Simulation summary

francium potassium sulfide (FrK$_3$S$_2$) [Pmc2$_1$] was studied in r2SCAN+rVV10 shifted to the HSE06 gap, where its refractive index at 589 nm (along a) equals 1.96, its refractive index at 589 nm (along b) equals 1.98 and its refractive index at 589 nm (along c) equals 1.98.
Within r2SCAN shifted to the HSE06 gap, intermetallic KPb [I4$_1$/acd] is found to have a refractive index at 589 nm (across c) of 3.70 and a refractive index at 589 nm (along c) of 3.13.
rubidium potassium calcium chloride (Rb$_2$KCaCl$_5$) [Immm] was studied in r2SCAN+rVV10 shifted to the HSE06 gap, where its refractive index at 589 nm (along a) equals 1.58, its refractive index at 589 nm (along b) equals 1.57 and its refractive index at 589 nm (along c) equals 1.58.
Na2Pb3S4 [C2/m] was studied in r2SCAN shifted to the HSE06 gap with spin–orbit coupling, where its refractive index at 589 nm (nearly perpendicular to the ab plane) equals 3.04, its refractive index at 589 nm (at 10° from a) equals 3.61 and its refractive index at 589 nm (along b) equals 3.82.
RbKUS4 [Cmcm] was studied in r2SCAN+rVV10 shifted to the HSE06 gap, where its refractive index at 589 nm (along a) equals 1.60, its refractive index at 589 nm (along b) equals 3.06 and its refractive index at 589 nm (along c) equals 1.60.
Within r2SCAN shifted to the HSE06 gap, CdBeSe2 [P-4m2] is found to have a refractive index at 589 nm (across c) of 2.58 and a refractive index at 589 nm (along c) of 2.65.
Within r2SCAN+rVV10 shifted to the HSE06 gap, LiHgAsCl$_6$ [C2] is found to have a refractive index at 589 nm (along b) of 2.00, a refractive index at 589 nm (nearly perpendicular to the ab plane) of 2.12 and a refractive index at 589 nm (at 4° from a) of 2.19.
RbBi3O4I2 [Amm2] was studied in r2SCAN shifted to the HSE06 gap with spin–orbit coupling, where its refractive index at 589 nm (along a) equals 2.77, its refractive index at 589 nm (along b) equals 2.78 and its refractive index at 589 nm (along c) equals 2.40.
Within r2SCAN+U+rVV10 shifted to the HSE06 gap, cesium calcium manganese bromide (CsCaMnBr$_5$) [C2/c] is found to have a refractive index at 589 nm (at 4° from a) of 1.74, a refractive index at 589 nm (along b) of 1.75 and a refractive index at 589 nm (nearly perpendicular to the ab plane) of 1.76.
KNaCmNbO$_5$ [P4/nmm] was studied in r2SCAN shifted to the HSE06 gap, where its refractive index at 589 nm (across c) equals 1.94 and its refractive index at 589 nm (along c) equals 1.92.
In3O4F [Cc] was studied in r2SCAN shifted to the HSE06 gap, where its refractive index at 589 nm (perpendicular to the bc plane) equals 1.94, its refractive index at 589 nm (along b) equals 1.98 and its refractive index at 589 nm (along c) equals 1.99.
CmFeAsO [P4/nmm] was studied in r2SCAN shifted to the HSE06 gap, where its refractive index at 589 nm (across c) equals 4.87 and its refractive index at 589 nm (along c) equals 3.38.
Within r2SCAN+rVV10 shifted to the HSE06 gap, rubidium lanthanum protactinium selenide (Rb$_2$La$_2$PaSe$_6$) [C2/m] is found to have a refractive index at 589 nm (perpendicular to the ab plane) of 2.10, a refractive index at 589 nm (along b) of 2.37 and a refractive index at 589 nm (along a) of 2.38.
Within r2SCAN+rVV10 shifted to the HSE06 gap, Sr3US6 [R-3c] is found to have a refractive index at 589 nm (across c) of 2.67 and a refractive index at 589 nm (along c) of 2.54.
Within r2SCAN+rVV10 shifted to the HSE06 gap, C14H42CdN4O16 [C2] is found to have a refractive index at 589 nm (along b) of 1.55, a refractive index at 589 nm (nearly perpendicular to the bc plane) of 1.60 and a refractive index at 589 nm (at 5° from c) of 1.61.
Within r2SCAN shifted to the HSE06 gap with spin–orbit coupling, rubidium thallium lead bromide (Rb$_2$Tl$_2$PbBr$_6$) [C2/m] is found to have a refractive index at 589 nm (at 33° from c) of 2.04, a refractive index at 589 nm (at 53° from a) of 2.13 and a refractive index at 589 nm (along b) of 2.13.